Q: What does PBE0-D3(BJ)//ωB97X-D3(BJ) give for the gas-phase dissociative electron attachment e⁻ + InMe2(iPr-amd) → InMe2⁻ + iPr-amd (iPr-amd: N,N'-diisopropylacetamidinato) (remark: not checked against measurements)?
A: The minimum energy thermochemically required for the reaction at 0 K is 2.45 eV.

Q: What does HSE06 give for C(B)–Si(B) in hexagonal boron nitride (at the measured lattice, charge +1, spin 1/2, about C1 symmetry, nucleus: N with 2 B at 1.41 to 1.44 Å and 1 Si at 1.68 Å, 1.68 Å from the atom with the most spin)?
A: The local p-channel spin population (PAW-sphere projection) is 0.043 electrons.